Calculated properties

Compound & Case & Functional & Calculated largest energy gap near the Fermi level [eV] & Calculated energy separation between the highest filled and lowest empty states [eV] \\
\hline
tetragonal silicon disulfide & Si-site Ru, sublattice concentration 1/8 & DFT-LDA & 1.205 & 0.331 \\